Within optB86b-vdW, rhombohedral C1 Ga1 Hf2 [R-3m] is found to have a ΔH_f of -0.81 eV atom⁻¹.

Within PBEsol, Sc2NbAlC [P4/mmm] is found to have a ΔH_f of -0.50 eV atom⁻¹.